First-principles data

Q: What does DFT-LDA give for HfZrN₂O (I4mm, #107) (remark: doubtful)?
A: The directional harmonic mean hole mass ⟨1/mh*⟩⁻¹ is 0.581 m_0.

Task: estimate the HLE17 result for Rb₆TeSF₂ (Fm3̄m, #225).
Answer: directional harmonic mean hole mass ⟨1/mh*⟩⁻¹ 1.711 m_0

Task: estimate the r²SCAN+rVV10 result for MnPt₂O₆ (P3̄1m, #162).
Answer: directional harmonic mean hole mass ⟨1/mh*⟩⁻¹ 2.460 m_0, Hill shear modulus 55.95 GPa, Young's modulus E in the Hill approximation 138.4 GPa, elastic constant C11 375.4 GPa, elastic constant C12 95.52 GPa and elastic constant C13 32.88 GPa

Q: What does DFT (PBEsol) give for CaCdNb₄O₁₂ (C2/m, #12) (remark: doubtful)?
A: The directional harmonic mean hole mass ⟨1/mh*⟩⁻¹ is 1.326 m_0.

Task: estimate the hybrid DFT (HSE06) result for Cs3Au2I (C2/c) (remark: doubtful).
Answer: directional harmonic mean hole mass ⟨1/mh*⟩⁻¹ 1.305 m_0

Q: What does BEEF-vdW give for Ag2HgSiOSe3 (Cm)?
A: The directional harmonic mean hole mass ⟨1/mh*⟩⁻¹ is 0.599 m_0.

Task: estimate the mBEEF result for Y₇ScO₁₂ (Pm, #6) (remark: doubtful).
Answer: directional harmonic mean hole mass ⟨1/mh*⟩⁻¹ 1.575 m_0

Q: What does r²SCAN+rVV10 give for Pb₂Sn₂SeS₂Te (Amm2, #38) (remark: doubtful: the gap is so narrow that the bands may be inverted)?
A: The directional harmonic mean hole mass ⟨1/mh*⟩⁻¹ is 0.084 m_0.

Q: What does DFT-LDA give for CsRbMg2P2 (P4mm) (remark: doubtful)?
A: The directional harmonic mean hole mass ⟨1/mh*⟩⁻¹ is 0.747 m_0.

Task: estimate the r²SCAN-L result for Cs₃KNa₂As₂ (C2/m, #12) (remark: doubtful: the gap is so narrow that the bands may be inverted).
Answer: directional harmonic mean hole mass ⟨1/mh*⟩⁻¹ 1.470 m_0

Q: What does r²SCAN+rVV10 give for Ca₂Zn₂S₃O (Pmm2, #25)?
A: The directional harmonic mean hole mass ⟨1/mh*⟩⁻¹ is 0.468 m_0.

Q: What does DFT (PBEsol) give for FrK₂NbO₄ (I4̄2m, #121)?
A: The directional harmonic mean hole mass ⟨1/mh*⟩⁻¹ is 2.658 m_0, the Hill shear modulus is 10.38 GPa, the Young's modulus E in the Hill approximation is 28.11 GPa, the elastic constant C11 is 67.31 GPa and the elastic constant C12 is 18.48 GPa.